DFT results

We ran SevenNet-0 (machine-learned potential) on Ru3Rh2Al5 (P4/mmm, #123) (+1% (100) biaxial strain) and found that its atomic volume is 13.7 Å3/atom. We ran PET-OMat-S (machine-learned potential) on TaSb2BiO10 (Amm2, #38) and found that its lowest zone-center optical phonon frequency (negative if imaginary) is 60.78 cm⁻¹. We ran DFT (PBEsol) on HfW3C2 (P63/mmc, #194) and found that its lattice parameter a is 3.038 Å, its lattice parameter c is 19.77 Å, its mass per unit volume is 15.84 g/cc, its average nearest-neighbor distance ⟨dNN⟩ is 2.274 Å, its minimum first-shell distance around Hf is 3.037 Å and its longest Hf bond length in the first coordination shell is 3.038 Å. When ordered Si0.5Ge0.5 (P-6m2, #187) is calculated with GFN1-xTB (tight binding), the atomic volume is 23.1 Å3/atom.